Simulation summary

## m-hafnium oxide, Mo interstitial defect (Mo_i), charge +1, spin 1/2, about C1 symmetry, nucleus: Mo with 6 O at 2.10 to 2.23 Å and 3 Hf at 2.58 to 2.70 Å, part of the defect and with the most spin
PBEsol on HSE06 geometries results
remark: transition-metal guests' couplings missed their lab check; the orbital term is left out, and may be large
isotropic ⁹⁵Mo hyperfine coupling a: -57.8 MHz
axial ⁹⁵Mo hyperfine coupling b (A∥ = a + 2b): -22.0 MHz

## gas-phase reaction TiBr(OMe)3 → TiBr(OMe)2 + OMe
a collision-limit estimate on ωB97M(2)//PBE0-D3(BJ) results
remark: not checked against measurements
log10 of an upper bound on the high-pressure rate constant in s⁻¹ (200 °C): -23.5
log10 of an upper bound on the high-pressure rate constant in s⁻¹ (300 °C): -15.9
log10 of an upper bound on the high-pressure rate constant in s⁻¹ (400 °C): -10.5

## gaseous Ga(OAc)
PBE0-D3(BJ) results
Ga-O distance (centre to ligand): 2.127 Å
intrinsic atomic orbital charge on the central Ga: 0.51 e
Bader charge on the central Ga: 0.75 e

## gaseous BH2(NMe3), name: dihydrido(trimethylamine)boron
binary-encounter-Bethe (BEB) theory on Hartree-Fock orbitals with an ωB97M-V threshold results
remark: not checked against measurements
total electron-impact ionization cross section at 50 eV: 13.0 Å²
total electron-impact ionization cross section at 70 eV: 13.6 Å²
total electron-impact ionization cross section at 100 eV: 13.1 Å²
total electron-impact ionization cross section at 200 eV: 10.2 Å²
total electron-impact ionization cross section at 500 eV: 5.95 Å²
total electron-impact ionization cross section at 1000 eV: 3.59 Å²

## unsaturated bond on a Si atom bonded to three C atoms, close to the interface of Al2O3 on 4H-SiC(0001), 0.8 Å into the 4H-SiC from interface 1, the Si face, (0001), of 4H-SiC against Al2O3, total charge 0, reaction: Si• + HF → Si-F + H
HSE results
remark: one path at one site in one model; a route with other bond changes is lower; not checked against measurements
energy of the transition state relative to the neutral dangling bond alone and HF in the gas: 0.77 eV

## a-InGaZnO4 cooled at a rate of 3 × 10¹² K/s, Zn atom (bonded to 4 O; 3.66 Å from the defect) at an O vacancy (charge +2; the missing O was bonded to 1 In and 2 Ga; nearest metals Ga at 2.4 Å, Zn at 2.7 Å, Ga at 2.7 Å, In at 2.8 Å and Zn at 2.8 Å)
r²SCAN results
remark: such values missed their lab check; a learned potential made the glass
quadrupole coupling C_Q of ⁶⁷Zn: 21.7 MHz
field-gradient asymmetry η: 0.23

## Si44N62H26 model of a-SiN:H with 20% hydrogen content, one NH3 molecule, at the transition state in the bottleneck of one simulation cell, within a ring of 8 Si and 8 N, centered 1.26 Å from the nearest atom of the unperturbed glass, shortest contact H···N 1.48 Å
r2SCAN+rVV10 results
remark: the glass is a bond-switching model; for the intact gas, which may also react with the glass
harmonic wavenumber of the guest with the glass held still (highest mode): 3490 cm-1
harmonic wavenumber of the guest with the glass held still (2nd highest mode): 3390 cm-1
harmonic wavenumber of the guest with the glass held still (3rd highest mode): 2650 cm-1
harmonic wavenumber of the guest with the glass held still (4th highest mode): 1650 cm-1
harmonic wavenumber of the guest with the glass held still (5th highest mode): 1570 cm-1
harmonic wavenumber of the guest with the glass held still (6th highest mode): 1350 cm-1

## gas-phase ion-pair formation e⁻ + Al(tBu)2 → Al(tBu)⁺ + tBu⁻ + e⁻
PBE0-D3(BJ)//ωB97X-D3(BJ) results
remark: not checked against measurements
thermochemical threshold energy at 0 K: 8.41 eV

## AlH3Br* + ScBr2* → AlH2Br* + ScHBr2* step on the (111) surface of Al3Sc with mixed Al/Sc termination
optB88-vdW//rev-vdW-DF2 results
remark: the same calculation in rev-vdW-DF2 missed its lab check; a lower minimum lies just before the saddle; further bonds break past the saddle
activation barrier from the separately adsorbed reactants: 0.00 eV

## hydrogen interstitial near the heterointerface of an amorphous ZrO2 film on amorphous Al2O3, within amorphous ZrO2, 2.8 Å off interface 1, attached to 1 O in charge state q = +1, to 2 Zr in charge state q = -1
HISS results
remark: one site in one model; its depth differs with its charge; the same calculation in HSE06 missed its lab check
transition level above valence band of amorphous ZrO2 (+1/-1): 4.55 eV

## an isolated pair of neutral Ti and In atoms, lowest electronic state found, relative to the separate atoms
scalar-relativistic LDA results
remark: not checked against measurements
interaction energy (0.25 Å apart): 10993.6 eV
interaction energy (0.3 Å apart): 7144.8 eV
interaction energy (0.35 Å apart): 4807.5 eV
interaction energy (0.4 Å apart): 3363.9 eV
interaction energy (0.45 Å apart): 2429.4 eV
interaction energy (0.5 Å apart): 1805.3 eV

## methylated a-SiO2 (SiOCH model) with 2.8 Si-CH3 and 1.4 OH per nm², reaction O-H* + RuCp2 → O-Ru(C5H5)* + CpH (RuCp2 = bis(cyclopentadienyl)ruthenium), 1.45 nm² supercell, gas pressure 10 Pa
transition-state theory on r2SCAN+rVV10 results
remark: this method missed its lab check on sticking probabilities; a lower path may exist; one patch of a glass that a learned potential made; the slab may have a lower form
log10 of the net rate per site in s⁻¹, ignoring competing reactions (150 °C): -19.6
log10 of the net rate per site in s⁻¹, ignoring competing reactions (250 °C): -15.1
log10 of the net rate per site in s⁻¹, ignoring competing reactions (350 °C): -11.9
log10 of the net rate per site in s⁻¹, ignoring competing reactions (450 °C): -9.8

## IrCl* + H* → Ir* + HCl* on the Si-terminated IrSi(011) surface (lattice parameters b < a < c)
r2SCAN+rVV10//rev-vdW-DF2 results
remark: this method puts whole depositions too far uphill
reaction energy (each species adsorbed separately): 1.71 eV

## TiCl3/C49-TiSi2(021) (Si-terminated, a < c < b)
rev-vdW-DF2 results
remark: the surface itself rearranges
shortest bond from adsorbate Ti to surface Si: 2.50 Å
shortest bond from adsorbate Ti to surface Ti: 3.18 Å
shortest bond from adsorbate Cl to surface Ti: 2.54 Å
longest Ti-Cl bond length within the adsorbate: 2.46 Å

## clean TiN(100) surface after uptake of 5.6 Br atoms/nm², removal of one surface atom as TiBr4(g), surface area of 0.71 nm² per cell
rev-vdW-DF2//r2SCAN+rVV10 results
remark: not checked against measurements; an upper bound
removal energy (at the easiest site found, with any ligands taken from the surface): 5.03 eV

## bare Si0.5Ge0.5(100) slab with surface dimers buckled in a p(2 × 2) pattern, surface Si atom (bonded to 3 Ge, and to Cl of the adsorbate; 0.5 Å below the adsorbate-free surface's top heavy atom) beside reacted HCl (split into Cl (on Si) and H (on Ge)), adsorption density 0.82 nm⁻²
r2SCAN+rVV10 results
remark: one random arrangement of the alloy; other products may be lower
shortest bond length Si-Ge: 2.39 Å
longest bond length Si-Ge: 2.45 Å
bond length Si-Cl (to the adsorbate): 2.08 Å

## HfZrO4 [P21], interstitial Al, an ordered alloy, with the pure elements as reservoirs
HSE results
remark: a lower state may be missing; not checked against measurements
formation energy with Fermi level in mid gap: -0.38 eV
most stable charge with Fermi level in mid gap: 3 e
formation energy with Fermi level at valence band top (charge +3): -8.99 eV
formation energy with Fermi level at valence band top (charge +2): -4.49 eV
formation energy with Fermi level at valence band top (charge +1): 0.16 eV
formation energy with Fermi level at valence band top (charge 0): 4.97 eV

## free-standing rutile (P42/mnm) TiO2(001) slab with 10 cation layers, double-sided adsorption, 4 NH3 per side per (2×2) cell of 84 Å²
one-shot HSE06 on r2SCAN+rVV10 orbitals and geometries results
remark: this method missed its lab check; sensitive to the arrangement of H; the k-mesh can miss a band edge
ionisation energy (from the bulk band edge, mean of both faces): 4.66 eV

## wurtzite gallium nitride [P6_3mc], vacancy-O pair (Va_Ga–O_N), charge 0, spin 1, about Cs symmetry, nucleus: Ga with 4 N at 1.92 to 1.95 Å, 1.92 Å from the atom with the most spin, mean of 2 alike, the lower in isotropic coupling's size of 2 such
HSE results
remark: the ground state is unsure; the isotropic part lacks core polarization
isotropic ⁶⁹Ga hyperfine coupling a: -50.6 MHz
axial ⁶⁹Ga hyperfine coupling b (A∥ = a + 2b): 0.40 MHz

## bare, unpassivated (110) NiAl, C atom (bonded to 2 H, N and C; one of 2 alike) of intact adsorbed SiH3(NEt2), adsorption density 1.08 nm⁻²
r2SCAN on r2SCAN+rVV10 geometries results
remark: the hole is probably overscreened in this small cell
Bader charge of C (with the core hole, counting its charge): -0.76 e
adsorbate's gain of Bader electrons with the core hole (which overstates the charge transfer): 0.48

## one helium atom on suspended defect-free monolayer 1H-WSe2
r2SCAN+rVV10 results
remark: r2SCAN+rVV10 missed its lab check on the few such cases measured; the top may be in a higher spin state
energy relative to the free gas (at the transition state for passing through): 5.06 eV
barrier to pass through the sheet from its physisorption well: 5.07 eV
barrier from its well within the opening to the highest point of its way through: 0.33 eV

## CHCHO* fragmentation step giving HCO* + CH* on an Cu(111) slab
r2SCAN+rVV10//rev-vdW-DF2 results
remark: not checked against measurements
reaction energy (each species adsorbed separately): 1.80 eV

## (0001)-oriented 4H-SiC in which every outermost silicon atom carries one fluorine atom, etch step (*C)3SiF + H(g) → (*C)2SiHF + *C• (H• breaking the Si-C back bond, from the Si side), simulation cell of 0.98 nm²
HSE06-D3(BJ)//r2SCAN+rVV10 with a ωB97M-V cluster correction results
remark: not checked against measurements; on the hexagonally stacked one of this polytype's two terraces
adsorption energy before reaction (negative if bound): -0.01 eV
reaction energy (from the separated reactants to the product): 0.98 eV

## alpha-alumina [R-3c], Os at the Al position (Os_Al), total spin moment of 1 μB in the -4 charge state and 2 μB in the -5 charge state, with a metastable structure in the -4 charge state
HISS results
remark: one charge is never the lowest (negative U); the same atoms are lower as another defect; an unsure charge correction; such values missed their lab check
emission width at 0 K (hole capture at charge -5): 0.62 eV

## atomic Rh adsorbed on Al/Rh-terminated RhAl(110)
optB88-vdW//rev-vdW-DF2 results
remark: the same calculation in rev-vdW-DF2 missed its lab check
formation energy (against Rh(s)): 0.93 eV

## P4mm BaTiO3(001) slab between two SrO-terminated SrRuO3(001) electrodes held at the same potential, 13-cation-layer film, TiO2 termination, SrRuO3 (cubic perovskite) strained to the film lattice, abrupt monodomain model
PBEsol with a finer k-mesh on r2SCAN+rVV10 geometries results
remark: the same calculation in HSE06 missed its lab check; a band edge may be pinned at the Fermi level
electron barrier (interface that the polarization points away from): 0.78 eV
electron barrier (interface that the polarization points toward): 0.28 eV
hole barrier (interface that the polarization points away from): 1.02 eV
hole barrier (interface that the polarization points toward): 1.51 eV

## dissociative electron capture by gaseous ZrF3(NH2) to give ZrF2(NH2) + F⁻
r2SCAN-D4//ωB97X-D3(BJ) results
remark: not checked against measurements
thermochemical threshold energy at 0 K: 3.35 eV

## Σ5 (001) twist grain boundary in diamond-cubic C
HSE results
remark: from thin grains and few k-points, so it can be tenths of an eV off
computed band gap: 5.19 eV
highest occupied level relative to the bulk valence band maximum: -0.39 eV
lowest empty level relative to the bulk conduction band minimum: -0.57 eV

## polar orthorhombic (Pca21) ZrO2 with Sm on 6.25% of the cation sites and compensating vacancies on 1.56% of the O sites, stress-free, one quasi-random Zr30Sm2O63 cell, single domain, axis 1 the long one and 3 along the polarization as counted from fluorite
GGA-PBEsol results
remark: not checked against measurements
elastic constant C44: 76 GPa
elastic constant C55: 72 GPa
elastic constant C66: 104 GPa

## gas-phase SH⁺ formation via e⁻ + AlH(SH) → AlH + SH⁺ + 2e⁻
r2SCAN-D4//ωB97X-D3(BJ) results
remark: not checked against measurements
thermochemical threshold energy at 0 K: 13.30 eV

## gas-phase reaction P(OH) → P + OH
ωB97M(2)//PBE0-D3(BJ) results
remark: not checked against measurements
bond dissociation enthalpy at 298 K: 361.4 kJ/mol

## amorphous In-Ga-Zn-O (In:Ga:Zn = 2:1:1), Zn atom (bonded to 4 O at 1.92 to 2.01 Å), pristine structure from quench run 3
r²SCAN results
remark: such values missed their lab check; a learned potential made the glass
quadrupole coupling C_Q of ⁶⁷Zn: 26.5 MHz
field-gradient asymmetry η: 0.12